DFT results

formula, symmetry, case, theory, result
Cu3Au-type Pt3In, -, "+1.6% biaxial strain in the (111) plane, other dimensions held", r2SCAN+D3(BJ), density of states within about 0.2 eV of the Fermi energy 0.732 states/eV per atom; mean Fermi velocity ⟨v_F⟩ 4.132 10⁵ m/s; strain energy per atom 12.62 meV per atom; mean in-plane stress σ_∥ (positive = tensile) 7.458 GPa
TiRhAl5, "P4/mmm, #123", -, HSE06, density of states within about 0.2 eV of the Fermi energy 0.283 states/eV per atom; G_H 72.95 GPa; VRH Young's modulus 183.2 GPa; stiffness matrix element C11 233.7 GPa; stiffness matrix element C12 58.47 GPa; stiffness matrix element C13 75.24 GPa
Ti3Te2, I4/mmm, -, rVV10, wavenumber of the lowest-lying optical phonon at the Brillouin zone centre (negative if imaginary) 60.15 1/cm
ScClBr2, "C2/m, #12", -, PET-MAD-S 1.6+D3(BJ) (machine-learned potential), volume per atom 29 Å³/atom